tetragonal AlCuPt₂ [I4̄m2], using the Ag₂CuAl cell parameters by PBEsol (remark: doubtful) => direction-averaged ω_p 5.614 eV, ab-plane unscreened plasma frequency 4.674 eV
trigonal Ga₃N₂P [P3m1] by PBEsol (remark: doubtful) => direction-averaged ω_p 2.061 eV, intraband plasma frequency ω_p (E ∥ c) 1.597 eV, c-axis resistivity–mean free path product 121.0 10⁻¹⁶ Ω m²
B2 CuY, using the YRh cell parameters by PBEsol => direction-averaged ω_p 5.363 eV, (ρλ)_avg over directions 10.81 10⁻¹⁶ Ω m²
monoclinic CN₂Nb₂V [C2] by PBEsol (remark: doubtful) => direction-averaged ω_p 3.729 eV